With r2SCAN, we obtain for Pd₅Au₅Zn₂ in C2/m, monoclinic an absorption of a small sphere in water (400 to 700 nm) of 21 μm²/μm³ and an absorption of a small sphere in water (700 to 1350 nm) of 5.1 μm²/μm³.
Calculations on Cu5Zn4Ga in P4/mmm with r2SCAN yield an absorption of a small sphere in water (400 to 700 nm) of 20 μm²/μm³ and an absorption of a small sphere in water (700 to 1350 nm) of 1.6 μm²/μm³.
Calculations on YScInGa in P4mm, tetragonal with r2SCAN yield an absorption of a small sphere in water (400 to 700 nm) of 14 μm²/μm³ and an absorption of a small sphere in water (700 to 1350 nm) of 4.4 μm²/μm³.
With r2SCAN, we obtain for Pd₄Sb in I4/m, tetragonal an absorption of a small sphere in water (400 to 700 nm) of 22 μm²/μm³ and an absorption of a small sphere in water (700 to 1350 nm) of 5.5 μm²/μm³.
With r2SCAN, we obtain for MgPd4Zn5 in P4/mmm an absorption of a small sphere in water (400 to 700 nm) of 27 μm²/μm³ and an absorption of a small sphere in water (700 to 1350 nm) of 2.9 μm²/μm³.
Calculations on Hf3Pd in P4/mmm with r2SCAN yield an absorption of a small sphere in water (400 to 700 nm) of 17 μm²/μm³ and an absorption of a small sphere in water (700 to 1350 nm) of 4.4 μm²/μm³.
With r2SCAN, we obtain for ordered Sr₀.₅Ca₀.₅PdAl₂ in Amm2, orthorhombic an absorption of a small sphere in water (400 to 700 nm) of 24 μm²/μm³ and an absorption of a small sphere in water (700 to 1350 nm) of 6.6 μm²/μm³.
With r2SCAN, we obtain for MgNb2C in P63/mmc an absorption of a small sphere in water (400 to 700 nm) of 17 μm²/μm³ and an absorption of a small sphere in water (700 to 1350 nm) of 5.5 μm²/μm³.
With r2SCAN, we obtain for Mg₃HfCu₈ in P3m1, trigonal an absorption of a small sphere in water (400 to 700 nm) of 18 μm²/μm³ and an absorption of a small sphere in water (700 to 1350 nm) of 3.3 μm²/μm³.
With r2SCAN, we obtain for BaPt₂GeSb in P2₁/m, monoclinic an absorption of a small sphere in water (400 to 700 nm) of 26 μm²/μm³ and an absorption of a small sphere in water (700 to 1350 nm) of 6.3 μm²/μm³.
With r2SCAN, we obtain for NiCu₃Zn₄ in P4/mmm, tetragonal an absorption of a small sphere in water (400 to 700 nm) of 24 μm²/μm³ and an absorption of a small sphere in water (700 to 1350 nm) of 1.8 μm²/μm³.
Calculations on Hf4MnPd in P4/mmm with r2SCAN yield an absorption of a small sphere in water (400 to 700 nm) of 15 μm²/μm³ and an absorption of a small sphere in water (700 to 1350 nm) of 5.1 μm²/μm³.